crystal; case; theory; remark; thermochemical threshold energy at 0 K [eV]
fragmentation of gaseous SeCl(NiPr2) into SeCl and NiPr2⁻ upon electron capture; -; B2GP-PLYP-D3(BJ)//ωB97X-D3(BJ); not checked against measurements; 1.64
gas-phase dissociative electron attachment e⁻ + Ta(CH2SiMe3)Cl4 → Ta(CH2SiMe3)Cl3⁻ + Cl; -; PBE0-D3(BJ)//ωB97X-D3(BJ); "not checked against measurements; a ground state's spin is unsure"; 2.52
electron attachment to isolated Ge(OH)(Me-amd) followed by cleavage to the Ge(OH)⁻ anion and neutral Me-amd; Me-amd: N,N'-dimethylacetamidinato; CCSD(T)//ωB97X-D3(BJ); not checked against measurements; 3.11
Cl-atom loss on electron ionization of gaseous MoCl5(NiPr2) (products: MoCl4(NiPr2)⁺ + Cl + 2 e⁻); -; B2GP-PLYP-D3(BJ)//ωB97X-D3(BJ); not checked against measurements; 8.55
formation of the NbFCl3⁺/Cl⁻ ion pair in electron collisions with free NbFCl4 molecules; -; CCSD(T)//ωB97X-D3(BJ); "not checked against measurements; some of this molecule's thresholds have a large triples correction"; 7.40
gas-phase dissociative ionization e⁻ + Co(MeCp)(chd) → Co(MeCp)⁺ + chd + 2 e⁻; chd: 1,3-cyclohexadiene; ωB97M-V//ωB97X-D3(BJ); "not checked against measurements; the double hybrid and the other functionals disagree"; 8.89
gas-phase dissociative ionization e⁻ + As(NMe2)3 → As(NMe2)2 + NMe2⁺ (rearranged) + 2 e⁻; -; ωB97M-V//ωB97X-D3(BJ); not checked against measurements; 8.19
gas-phase dissociative electron attachment e⁻ + GeMe3(dmp) → GeMe3 + dmp⁻; dmp: 3-dimethylaminopropyl; r2SCAN-D4//ωB97X-D3(BJ); not checked against measurements; 3.16